Formula & Symmetry & System & Method & Remark & Result \\
\hline
a-InGaZnO (In:Ga:Zn = 1:3:6) & - & Zn atom (bonded to 4 O; 3.43 Å from the defect) at an O vacancy holding two H (charge 0; as two H on metals; the missing O was bonded to 1 Ga and 3 Zn; nearest metals Ga at 1.6 Å, Zn at 2.1 Å, Zn at 2.2 Å, Zn at 2.7 Å and Zn at 3.4 Å) & DFT-r2SCAN & such values missed their lab check; a learned potential made the glass & ⁶⁷Zn C_Q 18.4 MHz; EFG tensor asymmetry 0.61 \\
amorphous SiO$_2$ surface with an F coverage of 4.1 nm⁻² & - & etch step (*O)SiF3 + CF3(g) → *OCF3 + SiF3(g) (CF3• breaking the last Si-O back bond, from the O side; once the site has reacted with 1 HF), at a site where one Si atom starts bonded to F at 1.56, F at 1.56, F at 1.57, O at 1.60 Å, 1.45 nm² cell & ωB97M-V//r2SCAN+rVV10 with a CCSD(T) cluster correction & this method missed its lab check on barriers; one patch of a glass that a learned potential made; one site of one small amorphous model; semilocal DFT tends to lower or remove radicals' barriers; the surface is metastable, as it has a lower form & forward activation barrier starting from the adsorbed reactant 2.82 eV; ΔE$_{TS}$ (relative to the separated reactants) 2.65 eV; energy barrier of the back reaction from the adsorbed products 0.86 eV \\
Al replacing Ti at the N-terminated wurtzite AlN(000$\bar{1}$)/C54 TiSi$_2$(001) coincidence interface & - & one solute atom per 0.79 nm², matched at 4:9 surface cells, rotated by 0.1°, AlN strained by 2.5% and 1.9%, with a the shortest axis and c the longest & DFT-r2SCAN & not checked against measurements; an idealized interface, with no sites tried inside the AlN & segregation energy at the most stable site, relative to a substitutional site in bulk TiSi$_2$ (negative = favorable segregation) -2.11 eV \\
a free-standing (001) film of 6 cation layers cut from polar orthorhombic (Pca21) Hf0.5Zr0.5O2 & - & polar axis c, Hf and Zr in alternate planes, with 1 × (Cl⁻ added on the positive face and H⁺ added on the negative face) per 26 Å² cell & LDA on r2SCAN+rVV10 geometries & not checked against measurements; rough, as the bare film leaves this phase & reaction energy relative to the bare film per pair of charges added to the surfaces, with uptake of HCl (negative if favorable) -1.686 eV \\
amorphous InZnO_x (In/Zn = 2/1) & - & O atom (bonded to 3 In and 1 Zn; 2.72 Å from the defect) at interstitial H (charge -1; as H on metal; nearest metals In at 1.8 Å, In at 1.9 Å, Zn at 2.6 Å, In at 3.2 Å and Zn at 3.5 Å) & DFT-r2SCAN & not checked against measurements; a learned potential made the glass; usually not the lowest form at this charge; without the cell's charged background, about 0.2 eV higher per unit of positive charge; with the core hole its sign may differ & initial-state O 1s binding energy relative to the average for oxygen in the defect-free film 0.19 eV; initial-state ΔBE(O 1s) vs. the same atom without the defect 0.05 eV \\
reaction Ir(CH2CHCHCH2)(Cp)* → Ir(Cp)* + CH2CHCHCH2* on Ir(111) precovered with 5.6 NH per nm² & - & 1.61 nm² cell & harmonic transition-state theory on rev-vdW-DF2 & this method missed its lab check on clean surfaces' barriers; the layer rearranges into a lower form than its reference; the layer has a lower arrangement that the search missed; counts from the reactant's rearranged layer; the top may be too high, as its layer is in a higher form than the reactant's; the search may have missed a lower arrangement of the layer; DFT didn't follow the whole path; may be too fast, as any rise to the separated fragments isn't counted & log10 of the forward rate constant in s⁻¹ at 200 °C -10.6; log10 of the forward rate constant in s⁻¹ at 300 °C -6.3; log10 of the forward rate constant in s⁻¹ at 400 °C -3.3 \\
CF$_2$/a-Ta$_2$O$_5$ with 4.7 surface OH groups per nm² & - & coverage 0.79 per nm², intact & ωB97M-V//r2SCAN+rVV10 & not checked against measurements; one small patch, and a learned potential made the glass; the surface is metastable, as it has a lower form; at best metastable, as a reacted form is lower in r2SCAN+rVV10; a bond of the surface opens & E$_{ads}$ (negative for stable adsorption) -1.17 eV \\
a-InGaZnO (In:Ga:Zn = 2:3:1) & - & O atom (neighbours Ga at 1.98 Å (which has 5 O), Zn at 2.04 Å (4 O), In at 2.11 Å (5 O), Ga at 2.21 Å (5 O)), defect-free, quenched sample 7, rearranged to a lower form, 1 eV broadening, energy scale calibrated to ZnO's measured peak & r2SCAN with a full core hole & not checked against measurements; a learned potential made the glass & maximum cross-section σ$_{max}$ of the 1st of 3 O K-edge absorption peaks 1.06 Mb; O K-edge XAS peak cross-section (peak 2 of 3) 0.88 Mb; photoabsorption cross-section σ at the 3rd of 3 O K-edge peaks 0.95 Mb \\
SiHCl3 adsorbed on fluorinated rutile SnO2(110), with 4.7 terminal F and 4.7 bridging F per nm² & - & coverage 0.78 per nm², intact & ωB97M-V//r2SCAN+rVV10 & not checked against measurements; depends on the slab's thickness; at best metastable, as a reacted form is lower in r2SCAN+rVV10 & E$_{ads}$ (negative for stable adsorption) -0.43 eV \\
TaB2 & P6/mmm & W migration by the vacancy mechanism, on Ta's site, paired with a vacancy of Ta & DFT-r2SCAN & this method missed its lab check; the ideal crystal is unstable in this method & activation energy of diffusion at a fixed vacancy concentration 5.57 eV \\
a single Bi adatom on Si(111), with one F on each top Si atom & - & - & transition-state theory on HSE06//r2SCAN+rVV10 & the same calculation in r2SCAN+rVV10 missed its lab check on barriers; the adatom is metastable, as it's lower once it enters or rearranges the surface; an idealized termination; the prefactor is assumed, and may be tenfold off; only a scale, as the barrier is under 3 kT & single-path hopping rate in the most favorable direction at 25 °C 6e+12 s⁻¹; single-path hopping rate in the most favorable direction at 100 °C 7.5e+12 s⁻¹; single-path hopping rate in the most favorable direction at 250 °C 1.1e+13 s⁻¹; single-path hopping rate in the most favorable direction at 400 °C 1.4e+13 s⁻¹ \\
an O vacancy holding one H in amorphous Sn-Zn oxide (Sn:Zn = 2:1) & - & - & DD-PBE0 & a learned potential made the glass; not checked against measurements & site-to-site standard deviation of the H incorporation energy into the vacancy from H$_2$ gas, per H, q = 0 (empty) and q = +1 (filled), E$_F$ at the CBM 0.49 eV; site-to-site standard deviation of the H incorporation energy into the vacancy from H$_2$ gas, per H, q = +2 (empty) and q = +1 (filled), E$_F$ at the CBM 0.43 eV \\